{"compound": "AuGaHfO3", "space_group": "P21/c, monoclinic", "method": "r2SCAN meta-GGA", "energy of formation [eV/atom]": -2.4}
{"compound": "MnO6SnV", "space_group": "P2/c, monoclinic", "method": "r²SCAN+U+rVV10", "energy of formation [eV/atom]": -2.1}
{"compound": "Y2CuMnO5", "space_group": "Pmn21", "system": "start: r²SCAN", "method": "spin-polarised G0W0@r²SCAN", "margin from the conduction edge up to the lowest empty d level by G0W0 from r2SCAN [eV]": 0.00}
{"compound": "Al9Ga6RhSc16", "space_group": "Fm-3m, cubic", "method": "r2SCAN meta-GGA", "volume [Å³/atom]": 19}
{"compound": "V2O3 (vanadium sesquioxide)", "space_group": "P-1, triclinic", "method": "r²SCAN+U", "bulk modulus [GPa]": 191, "experimental value": "V2O3 (R-3c): bulk modulus 173.5 GPa"}
{"compound": "SrZnTe2", "space_group": "Pmn21", "method": "r2SCAN meta-GGA", "volume [Å³/atom]": 33}
{"compound": "O4OsSc", "space_group": "P21/c, monoclinic", "method": "r2SCAN meta-GGA", "lead of the best altermagnetic order over the best other [meV per magnetic atom]": -13.1}
{"compound": "Al2NiO5", "space_group": "P4/mmm, tetragonal", "method": "r²SCAN+U", "largest atomic moment [μB]": 1.90, "magnetisation [T]": 0.35, "size of the spin polarisation at Fermi level [%]": 20, "lead of parallel spins over the best other order [meV per magnetic atom]": 11}
{"compound": "AlO6SbSi", "space_group": "P3, trigonal", "method": "r²SCAN+rVV10", "calculated band gap [eV]": 1.9}
{"compound": "MnOs2B2", "space_group": "P-3m1", "system": "double counting: fixed, kelvin: 600", "method": "r²SCAN+DMFT at 600 K with a fixed double counting", "magnetic ions' share of the states at the poorer edge of the gap by DMFT, taken as 0 if there is no gap or a wide band sets it [%]": 0.00}
{"compound": "CdIn2GeAs4", "space_group": "I-42m", "system": "(102) surface", "method": "r²SCAN+rVV10", "surface energy [J/m2]": 0.7}
{"compound": "Ga2Sn3Sr", "space_group": "C2/m, monoclinic", "method": "r2SCAN meta-GGA", "net moment [μB/atom]": 0.0}
{"compound": "MgGa2TiO6", "space_group": "P-1", "method": "r2SCAN meta-GGA", "calculated least direct gap [eV]": 3.33}
{"compound": "Y2Ti2Si3", "space_group": "Pnma", "method": "r2SCAN meta-GGA", "energy of formation [eV/atom]": -0.8}
{"compound": "BeO", "space_group": "P6222", "method": "r2SCAN meta-GGA", "shear modulus [GPa]": 150, "Young's modulus [GPa]": 371, "experimental value": "BeO (bromellite, P63mc): shear modulus 161.8 GPa (ultrasonic); BeO (phase not stated): Young's modulus 386 GPa (single crystal, 273 K, isotropic value computed from single-crystal data, linear fit value at 0 C)"}
{"compound": "MgNb2O6 (magnesium niobate)", "space_group": "P42/mnm, tetragonal", "system": "NSP calculation", "method": "r2SCAN meta-GGA", "density [g/cm³]": 4.95, "cohesive energy [eV/atom]": 6.47, "experimental value": "MgNb2O6 (columbite, Pbcn): density 5.04 g/cm³"}
{"compound": "Ga2Mn5O8", "space_group": "I-42m, tetragonal", "method": "r²SCAN+U", "gain of the lowest order found, collinear or not, over the try's own [meV per magnetic atom]": 8.7, "gain of a non-collinear order with the crystal held [meV per magnetic atom]": 9.5, "angle between the nearest spins that lie on no one line [°]": 131, "gain of a non-collinear order over the lowest collinear one [meV per magnetic atom]": 8.7, "gain of a non-coplanar order over the lowest flat or collinear one [meV per magnetic atom]": 0.0, "lead of the lowest order, collinear or not, over parallel spins [meV per magnetic atom]": 141}
{"compound": "BaNaO6OsRe(110) surface", "space_group": "F-43m, cubic", "method": "r2SCAN meta-GGA", "surface energy [J/m2]": 1.2}
{"compound": "Be2Cu2O5", "space_group": "C2, monoclinic", "method": "r2SCAN meta-GGA", "energy of formation [eV/atom]": -1.6}
{"compound": "Al4Ge3", "space_group": "Pnnm, orthorhombic", "method": "r2SCAN meta-GGA", "density [g/cm³]": 3.55, "energy above competing phases [meV/atom]": 31, "cohesive energy [eV/atom]": 3.68}
{"compound": "Cu3Fe3Mg4O15Sb2", "space_group": "P-62m, hexagonal", "method": "r²SCAN+U", "gain of a spin spiral over the lowest collinear order [meV per magnetic atom]": 0.0, "twist of the spin spiral [° per nm]": 0, "angle from collinear of the spiral's nearest spins that turn [°]": 0.00}
{"compound": "CoGe2Ni2", "space_group": "Pmma, orthorhombic", "method": "r2SCAN meta-GGA", "remark": "the magnetic order is undecided", "largest atomic moment [μB]": 0.27, "magnetisation [T]": 0.00, "size of the spin polarisation at Fermi level [%]": 0.00, "lead of parallel spins over the best other order [meV per magnetic atom]": -2}
{"compound": "Ge3MoP5", "space_group": "P21/m, monoclinic", "system": "NSP calculation", "method": "r²SCAN+rVV10", "density [g/cm³]": 4.34, "cohesive energy [eV/atom]": 4.10, "states at Fermi level [per eV per atom]": 0.04}
{"compound": "SrCoN", "space_group": "I4/mmm", "method": "r2SCAN meta-GGA", "bulk modulus [GPa]": 69}